Computed values

crystal & space group & case & theory & remark & result \\
\hline
Ba5Bi6O18 & C2/c & - & DFT-r2SCAN & - & K0 117 GPa \\
AgCdAuGeTe4 (103) & I-4 & - & DFT-r2SCAN & - & γ_surf 0.29 J/m² \\
TaRu3C & Pm-3m & (211) surface & r2SCAN+rVV10 & - & γ_surf 2.52 J/m² \\
Cs2TlSb7 & P-1 & - & r2SCAN+rVV10 & - & net magnetization 0.00 μB/atom \\
CsLi3Mg3Bi2Se2 (001) & I-4m2 & - & r2SCAN+rVV10 & - & ionisation energy 1.96 eV \\
NbSbO5 & C2 & temperature: 300 & DFT-HSE06 & - & κL,c (300 K, BTE, HSE06) 14.50 W m-1 K-1 \\
PbPt2O6 & Pbcn & - & DFT-r2SCAN & - & cell volume per atom 11.7 A^3/atom \\
Ag2InGaTe4 & I-4 & (110) surface & DFT-r2SCAN & - & γ_surf 0.28 J/m² \\
YAgO2 & R-3m & - & DFT-r2SCAN & - & r2SCAN high-frequency relative permittivity 4.60 \\
BaLaNb2O3N3 & Pmc21 & - & r2SCANh & - & calculated electronic band gap 2.47 eV \\
SiP2O7 & P63/m & - & a calculation of effective masses (r2SCAN on HSE06's structure, without spin-orbit coupling) & - & conduction-band density of states effective mass 0.53 m_e; valence-band DOS effective mass 6.01 m_e; average effective mass of holes 2.84 m_e; smallest vertical gap to the next band up among states near the conduction band edge 1.01 eV; electron effective mass in the lightest direction 0.45 m_e; maximum directional electron effective mass 0.58 m_e \\
CsCaWReO8 & P3m1 & - & DFT-r2SCAN & - & cell volume per atom 21.7 A^3/atom \\
YSb2O4Cl & P4212 & - & DFT-r2SCAN & - & K0 58 GPa \\
Cu(BF4)F & C2/m & - & r2SCAN+U+rVV10 & the magnetic order is undecided & net magnetization 0.14 μB/atom \\
Y3As2Se & Immm & - & r2SCAN+rVV10 & - & ρ 5.68 g/cm3; ΔE vs. competing phases -6 meV/atom; cohesive energy Ec 5.61 eV/atom; density of states at the Fermi energy 0.25 per eV per atom \\
Ge3TeSe2 & P3m1 & temperature: 600, bands: hse06, carriers: electrons, doping: 19 & AMSET without the carriers' screening of phonons (r2SCAN's bands fitted to HSE06's, with spin-orbit coupling) & - & Seebeck coefficient calculated with AMSET at 600 K and an electron concentration of 10¹⁹ cm⁻³ -308 μV/K; n-type PF_max at 600 K calculated with AMSET 39.5 μW/(cm K²); maximum n-type power factor along the best axis at 600 K (AMSET) 48.5 μW/(cm K²); AMSET peak σS² along the most favourable axis divided by σS² along the least favourable axis at equal n-type doping and 600 K 1.4; peak dimensionless figure of merit for electron carriers at 600 K with an assumed phonon thermal conductivity κph 1.14 \\